[LDA] Ta2SiGe3 [Amm2] (remark: doubtful: it includes the strain energy of another functional's geometry): energy of mixing from TaGe2 and TaSi2 in the I4/mmm structure = 14.20 meV/atom